Computed values

- Sc2InN3 (Immm), Ge substituting for N (site 1 of 2), 1 in 15: LDA (remark: doubtful: it includes the strain energy of another functional's geometry) substitution energy E_sub 6.26 eV
- calcium magnesium silicide, (11-20)-cut slab, about 9 Å thick (on the ordered crystal's own axes): GGA-PBEsol calculated electronic band gap 0.00 eV
- boron antimonide, (110)-cut slab, about 8 Å thick, with N for the outermost Sb: HSE06 (remark: doubtful: the step to a band edge, which was taken from another method's bands, may not hold here) calculated electronic band gap 0.00 eV
- tetragonal Al5Rh4Ir (P4/m): GGA-PBE (remark: doubtful) DOS within ~0.4 eV of EF 0.270 states/eV per atom
- zinc-blende AlP (F-43m), (110) surface, 7.7 Å film: GGA-PBEsol surface energy 0.98 J/m2
- rhombohedral BST 50/50 (R3m), neutral point defect V_O (6-fold site), 30-atom cell, from the pure elements: SevenNet-0+D3(BJ) (machine-learned potential) energy of formation 5.12 eV
- orthorhombic Zn4CdSTe4 (Imm2): Stillinger-Weber (force field) lowest zone-centre optic mode frequency (negative when imaginary) 52.35 cm-1
- orthorhombic Si2CGe (Pmn2_1), point defect Ga_Si (4-fold site), 1 in 16: GGA-PBEsol DOS within ~0.4 eV of EF 0.159 states/eV per atom
- rutile zinc difluoride (P4_2/mnm), (001)-oriented surface, 6.3 Å film: GGA-PBE electron affinity χ 4.45 eV
- orthorhombic SnCuNi2 (Amm2), point defect Ge_Sn (site 1 of 2), 1 in 8: GGA-PBE substitution energy E_sub -0.05 eV
- bcc potassium metal, (110)-oriented surface, 18.7 Å film: WC DOS within ~0.2 eV of EF 0.874 states/eV per atom
- tetragonal Ni2KSe2 (I4/mmm), point defect Mn_Ni, 1 in 10: LDA (remark: doubtful: the run may have ended in a false, metastable or unconverged electronic or spin state) DOS within ~0.4 eV of EF 1.234 states/eV per atom, total magnetization of the cell 0.000 μ_B, largest local spin magnetic moment μ_spin 0.000 μ_B